{"compound": "La3As2Se", "space_group": "P-3m1", "method": "r2SCAN+rVV10", "reflectivity at 450 nm [%]": 29, "reflectivity at 550 nm [%]": 31, "reflectivity at 633 nm [%]": 28, "reflectivity at 650 nm [%]": 27}